O-terminated TiN(111) (a complete O layer on the sites of the next N layer, H on a third of the O) carrying the product of O-H* + WCl5 → O-WCl4* + HCl, H2 adsorbed, slab cell with a surface area of 0.93 nm² by optB88-vdW//r²SCAN+rVV10 (remark: not checked against measurements; the precursor's own reaction is doubtful) -> molecular ΔE_ads (negative for binding) 0.06 eV
clean Mo(110), reaction MoF6 → MoF4* + F* + F* at a full inhibitor layer of butanethiol (bound by BuSH → C4H9S* + ½ H2; 5.9 per nm²), less one molecule per cell,, slab cell with a surface area of 1.54 nm² by rev-vdW-DF2//r²SCAN+rVV10 (remark: not checked against measurements; the inhibitors move aside, over an unknown barrier) -> E(adsorbed products) − E(separated reactants) -3.03 eV
amorphous SiO2 with 4.1 OH per 100 Å² of surface, reaction O-H* + Ru(tmm)(CO)3 → O-Ru(CO)3(tmm·H)* (Ru(tmm)(CO)3 = tricarbonyl(trimethylenemethane)ruthenium) at a full inhibitor layer of (dimethylamino)dimethyl(octyl)silane (bound by SiMe2(nOct)(NMe2) + H* → SiC10H23* + C2H7N; 2.8 per nm²), less one molecule per cell,, surface cell area 1.45 nm², p = 10 Pa by transition-state theory on optB88-vdW//r²SCAN+rVV10 (remark: not checked against measurements; one patch of a glass that a learned potential made; the reference layer relaxed to a lower form; the slab has a lower form; with estimated vibrations) -> Arrhenius activation energy of the reaction from the adsorbed state at 250 °C 1.60 eV, log10(k/s⁻¹) from the adsorbed state at 250 °C -3.4, log10 of the back-reaction rate constant in s⁻¹ at 250 °C 0.2, log10(r_fwd / s⁻¹) per site at 250 °C, reverse reaction neglected -8.8
W(110) surface covered by half a monolayer of oxygen on triply coordinated sites in a (2×1) pattern, reaction RuCp2 → C10H9Ru* + H* (by C-H scission, with the H going to the surface's O; RuCp2 = bis(cyclopentadienyl)ruthenium), slab cell with a surface area of 1.13 nm² by RPBE//r²SCAN+rVV10 (remark: not checked against measurements) -> E(adsorbed products) − E(separated reactants) 1.26 eV